Formula & Symmetry & System & Method & Remark & Result \\
\hline
GaGeO3 & P-31m & (0001) surface, ending in Ge over 3 O, from the bulk band edges & HSE06 hybrid DFT & - & ionization potential 7.0 eV \\
KAuO2 & Pmmm & (011) surface, ending in O over KAu, from the bulk band edges & HSE06 hybrid DFT & - & electron affinity 3.2 eV \\
Sc$_4$GeTe$_4$ (001) & C2/m & outermost layer Te, subsurface Sc & r2SCAN+rVV10 & - & tensile surface stress averaged over directions 0.2 N/m \\
ZB indium phosphide & - & Cd on the In site next to Cd on the In site & HSE06 hybrid DFT & the host may rearrange around Cd_In–Cd_In(+1) & transition level above valence band (+1/-1) 0.04 eV; transition level below conduction band (+1/-1) 1.32 eV \\